Simulation summary

Crystal, Case, Method, Remark, EB(Ni 2p3/2) − EB(substrate Ni 2p3/2) [eV], Initial-state contribution to the Ni 2p3/2 core-level shift relative to the substrate peak [eV], Final-state term of ΔEB(Ni 2p3/2) relative to the substrate peak [eV]
"clean (010)-oriented NiSi surface (Pnma convention, b shorter than a and c)", "surface Ni atom (bonded to 6 Si, and to Mo of the adsorbate; 1.3 Å below the adsorbate-free surface's top heavy atom) beside intact adsorbed MoO2Cl2, surface coverage 0.89 nm⁻²", r2SCAN ΔSCF on r2SCAN+rVV10 geometries, "its lab check passed, but had no case like this; the thin slab distorts; the surface is metastable, as it has a lower form", -0.20, -0.20, 0.00